| Formula | Symmetry | System | Method | Mean density of states in a window of roughly ±0.4 eV centred on EF [states/eV per atom] |
|---|---|---|---|---|
| C16 Zr2Ni | I4/mcm | neutral Ni vacancy, 24-atom cell | PBE | 1.204 |
| PtCuAl4 | #97 | Sn_Al, substituted fraction x = 1/16 | PBE | 0.356 |